DFT results

| Formula | Space group | System | Theory | Remark | Result |
|---|---|---|---|---|---|
| rhombohedral PtK4P2 | R-3m | - | PBEsol | - | density of states within about 0.2 eV of the Fermi energy 0.809 states/eV per atom |
| trigonal Al2In2NAs3 | P3m1 | - | r2SCAN | - | density of states within about 0.2 eV of the Fermi energy 0.078 states/eV per atom |
| trigonal NbTaN2 | P-3m1 | under biaxial strain of +0.75% in the (11-20) plane | PBEsol | - | density of states within about 0.2 eV of the Fermi energy 0.263 states/eV per atom; energy relative to the unstrained structure 2.155 meV atom⁻¹; mean in-plane stress σ∥ (positive = tensile) 4.884 GPa |
| tetragonal LuY4P5 | I4/m | - | OFR2 | - | density of states within about 0.2 eV of the Fermi energy 0.098 states/eV per atom |
| monoclinic SnNb2Se6 | C2/m | - | r2SCAN-L | - | density of states within about 0.2 eV of the Fermi energy 0.505 states/eV per atom |
| rhombohedral perovskite CuLaO3 | - | under biaxial strain of +0.5% in the (0001) plane | TASK | - | density of states within about 0.2 eV of the Fermi energy 0.246 states/eV per atom |
| orthorhombic Cr2TiHf3Si4 | Amm2 | - | r2SCAN+SOC | - | density of states within about 0.2 eV of the Fermi energy 0.447 states/eV per atom |
| tetragonal Al3Rh3PtCo | P4mm | - | MS-PBEl | doubtful | density of states within about 0.2 eV of the Fermi energy 0.671 states/eV per atom |
| NbWMoS6 | P3m1 | +3% uniaxial strain along [11-20] | MS-B86bl | - | density of states within about 0.2 eV of the Fermi energy 0.291 states/eV per atom |
| monoclinic Pt5Ir | C2/m | at p = 12 GPa | LDA | - | density of states within about 0.2 eV of the Fermi energy 1.515 states/eV per atom |
| tetragonal In2CaSb | P4/mmm | at the lattice parameters of CaIn2Bi | WC | - | density of states within about 0.2 eV of the Fermi energy 0.437 states/eV per atom |
| orthorhombic Al3TiHf4 | Fmmm | under biaxial strain of +4.5% in the (001) plane | r2SCAN | - | density of states within about 0.2 eV of the Fermi energy 0.935 states/eV per atom; mean in-plane stress σ∥ (positive = tensile) 6.963 GPa |
| orthorhombic NiIrFeV | Pmmm | under biaxial strain of -0.5% in the (001) plane | LDA | doubtful | density of states within about 0.2 eV of the Fermi energy 0.714 states/eV per atom; average Fermi velocity 3.002 10⁵ m/s; spin polarization P close to the Fermi level -27.18 %; max. atomic spin moment ms 1.771 Bohr magnetons |
| rhombohedral CuCo3MoTa | R3m | - | r2SCAN | - | density of states within about 0.2 eV of the Fermi energy 0.902 states/eV per atom; spin polarization P close to the Fermi level -6.48 %; max. atomic spin moment ms 1.904 Bohr magnetons |
| trigonal Co2TiAs2 | P-3m1 | uniaxially strained by +1.5% along [1-100] | r2SCAN+rVV10 | - | density of states within about 0.2 eV of the Fermi energy 0.736 states/eV per atom |
| HfAg | P4/nmm | - | BLYP | - | density of states within about 0.2 eV of the Fermi energy 0.549 states/eV per atom; average Fermi velocity 5.039 10⁵ m/s |
| trigonal Sn2AgPd2Au | P3m1 | at the lattice parameters of AuPd2NiSn2 | HSE06 | - | density of states within about 0.2 eV of the Fermi energy 0.218 states/eV per atom |
| orthorhombic PtRhMo2 | Cmmm | [100]–[010] shear strain: +4.5% | r2SCAN | - | density of states within about 0.2 eV of the Fermi energy 0.679 states/eV per atom; average Fermi velocity 4.908 10⁵ m/s; energy relative to the unstrained structure 18.03 meV atom⁻¹; shear stress σs 8.659 GPa |
| tetragonal Al7CaSr2 | P-4m2 | - | HSE06 | doubtful | density of states within about 0.2 eV of the Fermi energy 0.252 states/eV per atom |
| monoclinic VTiHfSe6 | Cm | uniaxially strained by +3% along [010] | rev-vdW-DF2 | - | density of states within about 0.2 eV of the Fermi energy 0.583 states/eV per atom; spin polarization P close to the Fermi level 73.87 %; max. atomic spin moment ms 1.179 Bohr magnetons; energy relative to the unstrained structure 5.612 meV atom⁻¹; axial stress under uniaxial loading (tensile positive) 2.623 GPa |
| hexagonal Bi5Ta3In | P6/mmm | under biaxial strain of -2% in the (10-10) plane | HSE06 | doubtful: the k-mesh, or the interpolation on it, may be too coarse | density of states within about 0.2 eV of the Fermi energy 0.443 states/eV per atom |
| monoclinic TaHf2Se4Te2 | C2/m | [010]–[001] shear strain: +2.25% | rev-vdW-DF2 | - | density of states within about 0.2 eV of the Fermi energy 0.400 states/eV per atom; energy relative to the unstrained structure 1.283 meV atom⁻¹; shear stress σs 0.719 GPa |
| rhombohedral AlTi4C2N3 | R3m | - | LDA | - | density of states within about 0.2 eV of the Fermi energy 0.306 states/eV per atom |
| rhombohedral Be4HgS2Te3 | R3m | - | PBEsol | - | density of states within about 0.2 eV of the Fermi energy 0.119 states/eV per atom |